First-principles data

DFT-LDA gives Ca-doped polar orthorhombic (Pca2_1) HfO$_2$ with Ca on 3.12% of cation sites, compensating vacancies on 1.56% and uncompensated vacancies on 1.56% of the O sites (no applied stress, random alloy modelled by one Hf$_{31}$CaO$_{62}$ SQS, single-domain, axis convention: 1 the longest axis, 3 parallel to P on the fluorite-referenced branch) (remark: not checked against measurements) an elastic tensor component C$_{11}$ of 406 GPa, an elastic tensor component C$_{22}$ of 391 GPa, an elastic tensor component C$_{33}$ of 383 GPa, an elastic tensor component C$_{23}$ of 135 GPa, an elastic tensor component C$_{13}$ of 135 GPa and an elastic tensor component C$_{12}$ of 167 GPa.